DFT results

Compound; Symmetry; Functional; Hole mass in the heaviest direction [mₑ]; Holes' distance to the next band at their edge [eV]; Electrons' least distance to the next band, among the states near their edge [eV]; Holes' least distance to the next band, among the states near their edge [eV]; Distance from the electrons' edge to the other spin's [eV]; Distance from the holes' edge to the other spin's [eV]
Li2SiO3; Cmc21; r²SCAN; 3.72; 0.00; 3.42; 0.00; 0.00; 0.00
rhombohedral Ba2PbThO6; R-3, rhombohedral; r²SCAN; 1.18; 0.00; 2.74; 0.00; 0.00; 0.00